Calculated properties

PBE run on orthorhombic Al₃Mn₄Nd₂ in No. 64 finished: E_form = 0.0 eV/atom
PBE+D3(BJ) run on trigonal Mo₂S₃Te in No. 156 finished: E_form = -0.8 eV/atom
SevenNet-0 (machine-learned potential) run on hexagonal Rh₆MoNb in No. 187 finished: E_form = -0.4 eV/atom
PET-MAD-S 1.6 (machine-learned potential) run on trigonal YAuS₂ in No. 156 finished: E_form = -1.3 eV/atom
PBE run on CdHgSTe in R3m (remark: doubtful: it includes the strain energy of another functional's geometry) finished: E_form = -0.3 eV/atom
PET-OMat-S (machine-learned potential) run on monoclinic BiIn₂Au₃ in No. 12 finished: E_form = 0.0 eV/atom
PBEsol run on LiBaGaF6 in P312 (remark: doubtful: it includes the strain energy of another functional's geometry) finished: E_form = -3.2 eV/atom
MACE-MPA-0 (machine-learned potential) run on SrPdCdGa2 in P4/nmm finished: E_form = -0.5 eV/atom
LAK run on rhombohedral GaInSe₂ in No. 160 (remark: doubtful: it includes the strain energy of another functional's geometry) finished: E_form = -0.7 eV/atom
MACE-MPA-0 (machine-learned potential) run on 1T-TiSe2 in P-3m1 (remark: doubtful: it includes the strain energy of another functional's geometry) finished: E_form = -1.1 eV/atom
PBE run on tetragonal Cd₂Rb₂Cl₃I₃ in No. 115 finished: E_form = -1.2 eV/atom
LDA run on orthorhombic Sn₂SbVO₆ in No. 25 (remark: doubtful: it includes the strain energy of another functional's geometry) finished: E_form = -1.7 eV/atom
PBE run on orthorhombic TiZrC₂ in No. 59 finished: E_form = -0.8 eV/atom
r2SCAN run on trigonal GaIn₂Sb₃ in No. 156 (remark: doubtful: it includes the strain energy of another functional's geometry) finished: E_form = -0.2 eV/atom
PET-OMAD-S (machine-learned potential) run on orthorhombic AlIn₂P₂As in No. 44 finished: E_form = -0.3 eV/atom
PBE run on cubic Ge₃N₄ in No. 220 finished: E_form = 0.0 eV/atom; vs expt.: Ge3N4 (phase not stated): formation enthalpy = -15.1 kcal/mol, or -0.0935 eV/atom (298 K)
SevenNet-l3i5 (machine-learned potential) run on tetragonal ScYN₂ in No. 123 finished: E_form = -1.8 eV/atom
r2SCAN run on tetragonal TiZnCu₂S₄ in No. 121 finished: E_form = -0.9 eV/atom
PBE+D3(BJ) run on orthorhombic NbMo₃S₈ in No. 25 finished: E_form = -1.0 eV/atom
PBE run on rhombohedral TaTi₃HfN₅ in No. 160 finished: E_form = -1.6 eV/atom
PBE run on cubic Co₃Mo₃B in No. 227 finished: E_form = 0.0 eV/atom
RPBE run on AgIn2 in I4/mmm (remark: doubtful: it includes the strain energy of another functional's geometry) finished: E_form = 0.0 eV/atom
PBEsol run on orthorhombic In₃P₂As in No. 44 finished: E_form = -0.2 eV/atom
SevenNet-l3i5 (machine-learned potential) run on WS3 in P4/ncc (remark: doubtful: it includes the strain energy of another functional's geometry) finished: E_form = -0.1 eV/atom
r²SCAN+rVV10 run on monoclinic AlInO₃ in No. 8 (remark: doubtful: it includes the strain energy of another functional's geometry) finished: E_form = -2.5 eV/atom
revTPSS run on rhombohedral MgSiPAs in No. 160 (remark: doubtful: it includes the strain energy of another functional's geometry) finished: E_form = -0.1 eV/atom
LDA run on GaAlAs2 in Cm finished: E_form = -0.4 eV/atom
PBEsol run on tetragonal VInPb₂O₆ in No. 123 finished: E_form = -1.6 eV/atom
PBE run on orthorhombic Ni₂Dy₂Lu₂C₅ in No. 25 finished: E_form = -0.4 eV/atom
PBE run on orthorhombic PtRuSr in No. 74 (remark: doubtful: it includes the strain energy of another functional's geometry) finished: E_form = -0.2 eV/atom
MACE-MPA-0 (machine-learned potential) run on Mn2FeZnC in P4/mmm finished: E_form = 0.0 eV/atom
vdW-DF-C09 run on hexagonal NbPF in No. 187 (remark: doubtful: it includes the strain energy of another functional's geometry) finished: E_form = -1.2 eV/atom